We ran LAK on r2SCAN geometries on a Ga atom (bonded to 5 O at 1.86 to 2.07 Å) in amorphous In-Ga oxide (In:Ga = 1:2) (defect-free, quenched sample 4) (remark: such values missed their lab check; a learned potential made the glass; the sign means little, as η is near 1) and found that its quadrupole coupling C_Q of ⁷¹Ga is -26.7 MHz.

When a Ga atom (bonded to 5 O at 1.88 to 1.98 Å) (the lower in coupling of 2 such) in amorphous In-Ga oxide (In:Ga = 1:5) (defect-free, quenched sample 7) is calculated with r2SCAN with semicore states (remark: such values missed their lab check; a learned potential made the glass), the quadrupole coupling C_Q of ⁷¹Ga is 16.4 MHz.

We ran r2SCAN with semicore states on a Ga atom (bonded to 4 O at 1.84 to 1.93 Å) in Ga2O3 in the amorphous phase (no defects, quench #5) (remark: such values missed their lab check; a learned potential made the glass) and found that its quadrupole coupling C_Q of ⁷¹Ga is -18.1 MHz.

We ran HSE06 on r2SCAN geometries on a Ga atom (bonded to 5 O; to 4 O without the defect; 2.47 Å from the defect) at an O vacancy (charge +2; the missing O was bonded to 2 Ga and 1 Zn; nearest metals Ga at 2.1 Å, Ga at 2.5 Å, Zn at 2.6 Å, Ga at 2.9 Å and Ga at 3.3 Å) in amorphous oxide of Ga and Zn in the atomic ratio 5:1 (remark: such values missed their lab check; a learned potential made the glass; includes a lasting rearrangement of the glass) and found that its quadrupole coupling C_Q of ⁷¹Ga is 9.5 MHz.

We ran HSE06 on r2SCAN geometries on a Ga atom (bonded to 4 O; 3.87 Å from the defect) at an O vacancy holding two H (charge 0; as two H on metals; the missing O was bonded to 1 In and 2 Ga; nearest metals In at 1.9 Å, Ga at 2.0 Å, Ga at 2.5 Å, Ga at 3.2 Å and Ga at 3.6 Å) in amorphous In-Ga-Zn oxide (In:Ga:Zn = 2:3:1) (remark: such values missed their lab check; a learned potential made the glass; includes a lasting rearrangement of the glass) and found that its quadrupole coupling C_Q of ⁷¹Ga is 11.5 MHz.

We ran r2SCAN meta-GGA on a Ga atom (bonded to 4 O; 3.93 Å from the defect) at an O vacancy (charge 0; the missing O was bonded to 3 In and 1 Ga; nearest metals Ga at 1.6 Å, In at 2.1 Å, In at 2.6 Å, In at 2.6 Å and Ga at 3.6 Å) in amorphous In-Ga oxide (In:Ga = 1:1) (remark: such values missed their lab check; a learned potential made the glass) and found that its quadrupole coupling C_Q of ⁷¹Ga is 20.1 MHz and its field-gradient asymmetry η is 0.21.

We ran HSE06 on r2SCAN geometries on a Ga atom (bonded to 4 O; 3.96 Å from the defect) at an O vacancy holding one H (charge +1; as H on metal; the missing O was bonded to 1 In and 2 Zn; nearest metals Zn at 1.9 Å, Zn at 2.0 Å, In at 2.1 Å, In at 3.3 Å and Ga at 3.4 Å) in a-In–Ga–Zn–O with cation ratio In:Ga:Zn = 3:1:2 (remark: such values missed their lab check; a learned potential made the glass) and found that its quadrupole coupling C_Q of ⁷¹Ga is 15.9 MHz.

We ran LAK on r2SCAN geometries on a Ga atom (bonded to 5 O; 3.14 Å from the defect) at interstitial H (charge -1; as H on metal; nearest metals Ga at 1.7 Å, In at 2.2 Å, In at 2.8 Å, Ga at 2.9 Å and Ga at 3.1 Å) in amorphous oxide of In and Ga in the atomic ratio 2:1 (remark: such values missed their lab check; a learned potential made the glass; the structure isn't a minimum in HSE06; usually not the lowest form at this charge; the sign means little, as η is near 1) and found that its quadrupole coupling C_Q of ⁷¹Ga is -10.2 MHz.

When a Ga atom (bonded to 5 O; to 4 O without the defect; 2.34 Å from the defect) at interstitial H (charge +1; as a hydroxyl; nearest metals Ga at 2.3 Å, Ga at 2.4 Å, Ga at 2.7 Å, Ga at 3.0 Å and Ga at 3.0 Å) in a-In–Ga–Zn–O with cation ratio In:Ga:Zn = 1:4:1 is calculated with HSE06 on r2SCAN geometries (remark: such values missed their lab check; a learned potential made the glass), the quadrupole coupling C_Q of ⁷¹Ga is -33.7 MHz.

We ran LAK on r2SCAN geometries on a Ga atom (bonded to 4 O; 2.46 Å from the defect) at an O vacancy (charge +2; the missing O was bonded to 1 Ga and 3 Zn; nearest metals Zn at 2.0 Å, Zn at 2.1 Å, Zn at 2.1 Å, Ga at 2.5 Å and Zn at 3.2 Å) in a-In–Ga–Zn–O with cation ratio In:Ga:Zn = 1:3:6 (remark: such values missed their lab check; a learned potential made the glass) and found that its quadrupole coupling C_Q of ⁷¹Ga is 28.0 MHz.

When a Ga atom (bonded to 4 O; 3.23 Å from the defect) at interstitial H (charge +1; as a hydroxyl; nearest metals Ga at 2.5 Å, Zn at 2.6 Å, Ga at 3.2 Å, Zn at 3.3 Å and Ga at 3.3 Å) in amorphous oxide of Ga and Zn in the atomic ratio 2:1 is calculated with r2SCAN meta-GGA (remark: such values missed their lab check; a learned potential made the glass; includes a lasting rearrangement of the glass), the quadrupole coupling C_Q of ⁷¹Ga is 16.5 MHz and the field-gradient asymmetry η is 0.34.

When a Ga atom (bonded to 5 O; 3.70 Å from the defect) at an O vacancy holding one H (charge +1; as H on metal; the missing O was bonded to 2 In and 1 Ga; nearest metals Ga at 1.8 Å, In at 2.2 Å, In at 2.3 Å, In at 3.6 Å and Ga at 3.7 Å) in a-In–Ga–Zn–O with cation ratio In:Ga:Zn = 3:2:1 is calculated with HSE06 on r2SCAN geometries (remark: such values missed their lab check; a learned potential made the glass), the quadrupole coupling C_Q of ⁷¹Ga is 16.1 MHz.

When a Ga atom (bonded to 4 O; 3.21 Å from the defect) at an O vacancy holding two H (charge 0; as two H on metals; the missing O was bonded to 1 Ga and 3 Zn; nearest metals Zn at 2.0 Å, Ga at 2.2 Å, Zn at 2.3 Å, Zn at 2.3 Å and Ga at 3.3 Å) in amorphous oxide of Ga and Zn in the atomic ratio 1:2 is calculated with HSE06 on r2SCAN geometries (remark: such values missed their lab check; a learned potential made the glass), the quadrupole coupling C_Q of ⁷¹Ga is -3.2 MHz.

We ran r2SCAN meta-GGA on a Ga atom (bonded to 4 O and 1 H; to 4 O without the defect; 1.80 Å from the defect) at an O vacancy with one H 4.0 Å away (charge +1; as H on metal; the missing O was bonded to 1 In and 2 Zn; the metals nearest to the vacant site are Zn at 1.8 Å, In at 2.2 Å, Zn at 2.3 Å, In at 2.8 Å and Ga at 3.1 Å) in a-InGaZnO4 cooled at a rate of 270 × 10¹² K/s (remark: such values missed their lab check; a learned potential made the glass; includes a lasting rearrangement of the glass) and found that its quadrupole coupling C_Q of ⁷¹Ga is -21.5 MHz and its field-gradient asymmetry η is 0.65.

We ran r2SCAN with semicore states on a Ga atom (bonded to 4 O at 1.82 to 1.88 Å) (the lower in coupling of 2 such) in amorphous oxide of Ga and Zn in the atomic ratio 1:1 (no defects, quench #3) (remark: such values missed their lab check; a learned potential made the glass; the sign means little, as η is near 1) and found that its quadrupole coupling C_Q of ⁷¹Ga is -13.4 MHz.